Simulation summary

With PET-OMAD-S (machine-learned potential), we obtain for B4P2AsSb (space group Pmm2) a mean atomic volume of 13.4 Å³/atom.
With MACE-MPA-0 (machine-learned potential), we obtain for Cu3CaB (space group P-6m2) a mean atomic volume of 14.6 Å³/atom.
Calculations on Co3Mn (space group Pm-3m) with GGA-PBEsol yield a mean atomic volume of 10.1 Å³/atom.
With GGA-PBEsol, we obtain for MoW4Ta (space group Pm) (remark: doubtful: it relaxed to a cell whose proportions differ from the given one's by over 8%) a mean atomic volume of 15.9 Å³/atom.
Calculations on Ti2PtAl3 (space group P3m1) with SevenNet-0 (machine-learned potential) yield a mean atomic volume of 16.5 Å³/atom.
With HISS, we obtain for Cd4S3Se (space group I4/mmm) (+2% [100] uniaxial strain) a mean atomic volume of 20.9 Å³/atom.
With TM, we obtain for AlCuPt2 (space group Pmmm) a mean atomic volume of 13.6 Å³/atom.
With SCAN0, we obtain for AlLaTe2 (space group Pm) (-3.6% [001] uniaxial strain) a mean atomic volume of 28.7 Å³/atom.